Computed values

Ba3Ga2HfO8 (P-3m1) by r²SCAN => Hf 5d orbital occupancy per atom 1.8, VBM-referenced center of mass of the occupied Hf 5d partial DOS -3.31 eV, O 2p orbital occupancy per atom 5.1, VBM-referenced center of mass of the occupied O 2p partial DOS -1.92 eV
Na2U2HfSe6 (C2/m) by r²SCAN+rVV10 => net magnetic moment μ 0.5 μ_B/atom
Pd(SO4)2 (C2/m) by r²SCAN+rVV10 shifted to the HSE06 gap => RI at 589 nm (along b) 1.74, n (λ = 589 nm, E at 30° to a) 2.43, principal refractive index at 589 nm (axis inclined 41° to c) 2.65
La5CoAl2 (Pbam) by r²SCAN => interband part of Im ε(ω) at a photon energy of 0.5 eV 81, interband part of Im ε(ω) at a photon energy of 0.75 eV 51, interband part of Im ε(ω) at a photon energy of 1 eV 36, interband part of Im ε(ω) at a photon energy of 1.25 eV 34, interband part of Im ε(ω) at a photon energy of 1.5 eV 26, interband part of Im ε(ω) at a photon energy of 2 eV 21
BaPdZn3 (Pm-3m) by r²SCAN => barium 5d density of states at the Fermi energy per eV per barium atom 1.03, palladium 4d density of states at the Fermi energy per eV per palladium atom 0.12, zinc 3d density of states at the Fermi energy per eV per zinc atom 0.004
Li4ThSe4 (C2/m) by r²SCAN => distance between the nearest lithium and selenium atoms 2.54 Å, distance between the nearest thorium and selenium atoms 2.88 Å
CuZn2F6 (P2_1/c) by r²SCAN => electron effective mass at 16° from the a axis 21 m₀
Sr2Mg3Au4Al (P-4m2) by r²SCAN => density of states at the Fermi energy including spin-orbit interaction 0.42 per eV per atom
AgZnAsO4 (I-4) by HSE => calculated Eg (direct) 3.41 eV, calculated band gap in the presence of spin-orbit coupling 2.74 eV
CuPdO2 (Pmna) by r²SCAN => calculated Eg (direct) 1.09 eV
CaScPd2 (P4/mmm) by r²SCAN => calculated band-gap energy 0.0 eV
NH4FeCl3 (P1) by r²SCAN+U+rVV10 => net magnetic moment μ 0.0 μ_B/atom
HfTi3Al2 (P-3m1) by r²SCAN => interband part of Im ε(ω) at a photon energy of 3 eV 16, interband part of Im ε(ω) at a photon energy of 5 eV 6.4
Na2HfSnTe4 (P2/m) by r²SCAN+rVV10 => perceptual lightness L* 64, CIELAB red-green coordinate a* 2, CIE 1976 b* coordinate -2, C* 3
Ti3Rh2Si3 (Cmcm) by r²SCAN => bare conduction-electron plasma energy Ep 2.98 eV, lowest bare plasma energy over all polarisations 2.91 eV, ħω of the lowest plasmon 19.70 eV, opaque-surface solar absorptance α_sol 45 %, luminous transmittance of a 10 nm thick film 21 %, energy width ΔE of the hyperbolic window 0.00 eV
Pd3SnSb2 (P2_1/m) by r²SCAN => Vzz at the Sn nucleus 10.7 ×10²¹ V/m², asymmetry parameter η of the Sn EFG tensor 0.44